Simulation summary

Crystal	Space group	Method	DOS near E$_{F}$ (about ±0.2 eV) [states/eV per atom]	Average Fermi velocity [10⁵ m/s]
cubic LiCu$_{2}$Si	Fm$\bar{3}$m, #225	PBEsol+D3(BJ)	0.222	10.75